Simulation summary

- β-Ga2O3, Li_Ga–N_O, net charge 0, Ga and O sites with coordination numbers 6 and 3 respectively, defect symmetry C1: RPBE at r2SCAN's lattice bond length r(N–O) in the defect centre 1.376 angstrom, ⟨d(Li–O)⟩ over 2 O neighbors of the defect Li 1.944 angstrom
- the reaction Al(CH3CH(CH2)CH3)* + H* → Al* + CH3CH(CH3)CH3* on Al-terminated γ-TiAl(110): rev-vdW-DF2 (remark: this method missed its lab check) E_a relative to separately adsorbed reactants 2.19 eV
- Zr_Hf at the 180° domain wall on (100) in polar orthorhombic Hf0.5Zr0.5O2 (space group Pca2_1), wall preserving the tetragonal pattern and polar-layer registry, alternating cation layers stacked along c, defect of charge 0 at (0, 0, 0) in the nonpolar parent cell, one per 51 Å² of wall, oxygen shifting only within its metal tetrahedron as the wall advances: PBEsol on r2SCAN+rVV10 geometries (remark: not checked against measurements; depends on the cell's width) energy barrier for moving the defect-free domain wall over the same wall area 0.294 eV
- the gas-phase dissociative ionization e⁻ + WO2(OEt)2 → WO(OEt)2 + O⁺ + 2 e⁻: r2SCAN-D4//ωB97X-D3(BJ) (remark: not checked against measurements) thermochemical threshold at 0 K 20.97 eV